Calculated properties

r²SCAN run on orthorhombic Cu2SSeSr2Te4Y2 (Amm2, No. 38) finished: density = 5.609 g/cm³, mean distance to the nearest neighbour = 2.690 Å, lattice constant a = 10.67 Å, lattice constant b = 4.257 Å, lattice constant c = 14.37 Å, mean distance from Se to its 2 nearest neighbours = 2.519 Å
r²SCAN+D3(BJ) run on rhombohedral In2SeTe (R-3m, No. 166), neutral Te vacancy (V_{Te}), 28-atom supercell, referenced to the pure elements (remark: doubtful: it includes the strain energy of another functional's geometry) finished: formation energy = 1.43 eV
HSE run on monoclinic Al2Ga2InP3Sb2 (C2, No. 5) finished: computed band gap = 1.23 eV
rev-vdW-DF2 run on trigonal C2Nb3Sn2Ti (P3m1, No. 156), substitutional As on the Sn site (As_{Sn}) (next to 6 Nb and 6 Sn), 1 in every 8 substituted (remark: doubtful: it includes the strain energy of another functional's geometry) finished: substitution energy = -0.43 eV
HSE run on (001) monoclinic LaO4Sb surface (C2/c, No. 15), 8.2 Å thin film finished: computed band gap = 3.80 eV
r²SCAN+D3(BJ)-ATM run on rhombohedral scandium hafnium nitride Sc5Hf3N8 (R-3m, No. 166), substitutional Cl on the N site (Cl_{N}) (next to 2 Hf and 4 Sc), 1 in every 16 substituted (remark: doubtful: it includes the strain energy of another functional's geometry) finished: substitution energy = 4.02 eV
r²SCAN run on orthorhombic indium gallium aluminum arsenide In2Ga3AlAs6 (Pmm2, No. 25), substitutional Se on the As site (Se_{As}) (site 4 of 4), 1 in every 12 substituted (remark: doubtful) finished: substitution energy = 0.25 eV
optPBE-vdW run on tetragonal Ag4BrCl2I (I-4, No. 82) finished: mean electron effective mass = 0.24 m_e
HSE run on tetragonal Ca2Au4AgGa3 intermetallic (P-4m2, No. 115), substitutional Al on the Ga site (Al_{Ga}) (8-fold site), x_Al = 8.33% finished: density of states within about 0.4 eV of the Fermi level = 0.347 states/eV per atom
r²SCAN run on tetragonal AgGa6Sn intermetallic (P4/mmm, No. 123), neutral Sn vacancy (V_{Sn}), cell size N_atoms = 32 finished: density of states within about 0.4 eV of the Fermi level = 0.373 states/eV per atom
r²SCAN+D3(BJ)-ATM run on orthorhombic As3Ga5Se3 (Pmm2, No. 25), substitutional Ge on the As site (Ge_{As}) (site 1 of 2), 1 in every 12 substituted finished: substitution energy = 1.38 eV
HSE12 run on (100) Ruddlesden-Popper Ba2O4Sn surface, 4.2 Å thin film finished: computed band gap = 3.97 eV
GGA-PBEsol run on YSi2, (10-11) film, about 8 Å thick, with Sn for the outermost Si finished: mean distance to the nearest neighbour = 2.606 Å, height between the outermost atoms = 7.407 Å, distance from a replaced site to the nearest atom of the rest of the film = 2.622 Å
r²SCAN run on body-centered cubic V finished: bulk modulus = 194 GPa; vs experiment: bulk modulus 158 GPa
r²SCAN+SOC run on CHf2Tl MAX phase, substitutional In on the Tl site (In_{Tl}), 1 in every 8 substituted finished: substitution energy = -0.27 eV
HSE run on tetragonal Mn2Au3Al intermetallic (P4mm, No. 99), (110) surface plane, 7.1 Å thin film (remark: doubtful) finished: spin polarisation near the Fermi level = 0.06 %
BEEF-vdW run on monoclinic indium iron selenide In7FeSe8 (Cm, No. 8), dopants on mutually distant sites (remark: doubtful: the moment doesn't fit the electron count, so bands are partly filled on this k-mesh) finished: net spin moment of the cell = 7.827 μB, largest spin moment on one atom = 3.220 μB
r²SCAN run on (11-20) trigonal strontium lead telluride SrPb2Te3 surface (P-3m1, No. 164), 9.2 Å thin film finished: computed smallest direct gap = 1.944 eV
GGA-PBEsol run on tetragonal SrLa4 intermetallic (I4/mmm, No. 139) (remark: without LO-TO splitting) finished: highest zone-center phonon frequency = 96 cm-1
DD-r²SCANH run on triclinic Ag2CdGa2S8Zn3 (P1, No. 1), substitutional Ti on the Ga site (Ti_{Ga}) (site 2 of 2), 1 in every 4 substituted finished: computed widest gap near the Fermi level = 2.437 eV, computed gap between filled and empty levels = 2.437 eV, net spin moment of the cell = 1 μB, largest spin moment on one atom = 0.843 μB
r²SCAN run on tetragonal silver copper tin sulfide Ag2CuSnS4 (I-4, No. 82), neutral native Sn interstitial (Sn_{i}), cell size N_atoms = 32 finished: largest shift of a host atom = 1.245 Å
SevenNet-0 (machine-learned potential) run on SrCaAg (I4mm), (100) surface, 9.5 Å film finished: surface energy = 0.38 J/m2
HISS run on CsKCl2F2 (I4mm) finished: computed widest gap near the Fermi level = 5.410 eV, computed gap between filled and empty levels = 5.410 eV
HISS run on tetragonal Sc3Ni2Ga intermetallic (P4/mmm, No. 123), substitutional Co on the Ni site (Co_{Ni}), 1 in every 8 substituted finished: density of states within about 0.4 eV of the Fermi level = 0.432 states/eV per atom
PET-MAD-S 1.6 (machine-learned potential) run on Sc8ZrN6 (R-3), neutral Zr-on-Sc antisite (3-fold site), 30-atom cell, from the pure elements finished: formation energy = 0.36 eV
HSE run on monoclinic scandium indium gallium nitride Sc2In3Ga3N8 (Cm, No. 8), neutral Ga vacancy (V_{Ga}) (site 3 of 3), cell size N_atoms = 32 (remark: doubtful: the cell, or its vacuum, may be too small for this result) finished: mean outward shift of the defect site's first shell of neighbours = 0.595 Å, largest shift of a host atom = 1.046 Å
GGA-PBEsol run on orthorhombic Pd4Al7Co intermetallic (Amm2, No. 38), intermediate defect pair (remark: doubtful) finished: interaction energy of the pair (negative for attraction) = -0.016 eV
r²SCAN run on tetragonal Ag2AuGeSe4 (I-4, No. 82) finished: lattice constant a = 5.914 Å, lattice constant c = 11.68 Å
r²SCAN run on Nb4VSi3 (C2/c), neutral Si vacancy (next to 8 Nb and 2 V), 32-atom cell finished: mean outward shift of the defect site's first shell of neighbours = -0.015 Å, largest shift of a host atom = 0.082 Å
GGA-PBEsol run on (010) monoclinic copper cadmium aluminum sulfide CuCdAlS3 surface (Cm, No. 8), 5.7 Å thin film finished: electron affinity = 4.28 eV
GGA-PBEsol run on cubic Mn4Co8Sn3Pb intermetallic (Pm-3m, No. 221) finished: formation energy = -0.03 eV/atom
HSE run on RhZn intermetallic, (110)-oriented film, thickness ~10 Å, Au replacing the outermost Rh atoms (remark: doubtful) finished: density of states within about 0.2 eV of the Fermi level = 0.320 states/eV per atom